trigonal tribarium diphosphide (Ba3P2) (P-3m1) by WC (remark: doubtful: the gap is so narrow that the bands may be crossed or inverted) -> calculated bandgap energy 0.07 eV
orthorhombic Mo2 Si4 Ta1 V1 (Pmm2) by DFT-HSE06 -> calculated bandgap energy 0.00 eV
hexagonal bismuth selenide chloride (BiSeCl) (P6_3mc), constrained to the BiTeCl lattice by HSE06@PBE -> calculated bandgap energy 1.82 eV
TiSiO4 (Cmmm), +4.5% shear strain between [010] and [001] by WC -> calculated bandgap energy 1.01 eV
In5AlN6 (Pmm2) by MGGAC -> calculated bandgap energy 0.46 eV
Zr2PdZn3In2 (P-4m2) by WC -> calculated bandgap energy 0.00 eV
cubic F3 In1 V1 (Pm-3m), under biaxial strain of -1% in the (111) plane by DFT-r2SCAN -> calculated bandgap energy 0.91 eV
rhombohedral S2 Se2 Sn5 Te1 (R3m) by DFT-HSE06 -> calculated bandgap energy 0.33 eV
trigonal Ba3 Bi2 Fe1 O9 (P-3m1), shear strain of +6.75% between the [11-20] and [1-100] directions by HISS -> calculated bandgap energy 0.00 eV
tetragonal Ge1 P4 Pb2 Sn1 (I-4) by SCAN (remark: doubtful: the gap is so narrow that the bands may be crossed or inverted) -> calculated bandgap energy 0.12 eV
α-PbO (P4/nmm), +3% biaxial strain in the (110) plane, other dimensions held by DFT-HSE06 -> calculated bandgap energy 2.24 eV [measured: unstrained PbO (tetragonal, P4/nmm): band gap = 1.9 eV (indirect)]
rhombohedral As1 S1 Sn2 (R-3m), -2.4% [11-20] uniaxial strain by HISS -> calculated bandgap energy 0.00 eV